Simulation summary

| Formula | System | Method | Remark | Energy relative to the polar orthorhombic Pca2_1 phase [meV per formula unit] |
|---|---|---|---|---|
| tetragonal (P42/nmc) ZrO2 co-doped with 6.25 at.% Ca and 6.25 at.% W (cation basis) | 0 GPa, Zr28Ca2W2O64 quasirandom supercell, single configuration | DFT (LDA) | the same calculation in r2SCAN+rVV10 missed its lab check | -11.9 |
| HfO2 in the orthorhombic Pbcn structure with 6.25% Al and 3.12% W substitution on the cation sublattice | 0 GPa, Hf29Al2WO64 quasirandom supercell, single configuration | DFT-PBEsol | not checked against measurements | 25.9 |
| Ho-substituted Pbca Hf0.5Zr0.5O2 (antipolar orthorhombic), Ho/(all cations) = 12.5%, compensating O vacancy site fraction = 3.12% | 0 GPa, Hf14Zr14Ho4O62 quasirandom supercell, single configuration | DFT-r2SCAN | not checked against measurements | -0.5 |
| Sc-V co-doped m-Hf0.5Zr0.5O2 (P21/c), 9.38 cat% Sc and 9.38 cat% V | 0 GPa, Hf13Zr13Sc3V3O64 quasirandom supercell, single configuration | DFT-PBEsol | not checked against measurements | -42.6 |
| antipolar orthorhombic (Pbca) Hf0.5Zr0.5O2 with Se on 6.25% of the anion sites | 0 GPa, Hf16Zr16O60Se4 quasirandom supercell, single configuration | r2SCAN+rVV10 | not checked against measurements; the antipolar phase is strongly distorted | -23.3 |
| HfO2:La,H (antipolar Pbca, La = 6.25% of cations, H = 3.12% of anions) | 0 GPa, Hf30La2O62H2 quasirandom supercell, single configuration | DFT (LDA) | not checked against measurements | -11.7 |
| HfO2 in the orthorhombic Pbcn structure with 12.5% Sc and 6.25% Mo substitution on the cation sublattice | 0 GPa, Hf26Sc4Mo2O64 quasirandom supercell, single configuration | HSE06 on r2SCAN+rVV10 geometries | not checked against measurements | -32.9 |
| Ba-Mo co-doped m-HfO2 (P21/c), 3.12 cat% Ba and 3.12 cat% Mo | 0 GPa, Hf30BaMoO64 quasirandom supercell, single configuration | r2SCAN+rVV10 | not checked against measurements | -31.2 |